Simulation summary

At the r2SCAN ΔSCF on r2SCAN+rVV10 geometries level, an N atom (bonded to 2 C and Ta; N-C 1.44 to 1.46 Å, N-Ta 2.05 Å) of intact adsorbed Ta(NMe2)5 on bare TiN(100) (coverage 0.86 per nm²) (remark: its lab check passed, but had no case like this) shows an initial-state part of BE(N 1s) − BE(substrate N 1s) of 0.55 eV. According to r2SCAN ΔSCF on r2SCAN+rVV10 geometries, an N atom (in C8H24N4Ta; bonded to 2 C and Ta; N-C 1.44 Å, N-Ta 2.06 Å) of reacted Ta(NMe2)5 (split into C8H24N4Ta (on Rh) and C2H6N (on Rh)) on bare Rh(111) (coverage 1.01 per nm²) (remark: not checked against measurements; other products may be lower) has an initial-state part of the N 1s shift (relative to N bonded to 2 C and Ta in gaseous Ta(NMe2)5, the mean over its unlike such atoms, after adding the adsorbate-free surface's work function) of 1.81 eV.